According to HSE06 ΔSCF on r²SCAN+rVV10 geometries, an N atom (bonded to 2 C and Mo; 1.8 Å above the adsorbate-free surface's top heavy atom) of intact adsorbed Mo(NMe2)4 on amorphous Si3N4 bearing 4.3 NH2 groups and 4.3 NH groups per square nanometer (coverage 0.86 per nm²) (remark: its lab check passed, but had no case like this; one small patch, and a learned potential made the glass; the surface is metastable, as it has a lower form; partly dissociated, with a bond stretched by over 18%; a bond of the surface opens) has a core-level N 1s binding energy (from the vacuum level of the adsorbate-free surface, calibrated to one measured line) of 402.62 eV and a core-level N 1s binding-energy shift (relative to the substrate's own line) of 1.54 eV.